Calculated properties

According to r2SCAN, a Σ19(331) GB in Cu has a grain boundary formation energy of 0.92 J m⁻² and an excess volume per unit grain boundary area of 0.262 angstrom.
At the r2SCAN level, a Σ5(310) grain boundary in Mo shows a grain boundary formation energy of 1.83 J m⁻², an excess volume per unit grain boundary area of 0.254 angstrom and a specific GB resistivity γ of 0.64 fΩ m².